DFT results

SevenNet-l3i5 (machine-learned potential) run on BaMnP2Se8 (P-3) finished: compression modulus = 7 GPa